First-principles data

The reaction SH* → S* + H* (decomposition of an adsorbed fragment; the group's H moves to a surface As atom that is three or more bonds from its site, and its S atom bonds to a surface Ga atom that is two bonds from its site) at a threefold atom at the trench's edge and the dimer atom that it bears (Ga-SH and As-H) on otherwise pristine GaAs(001)-(2×4)β2 (cell cross-section 2.55 nm² parallel to the surface) was studied in r2SCAN+rVV10, where its new H-As bond length in the product equals 1.51 Å and its new S-Ga bond length in the product equals 2.37 Å.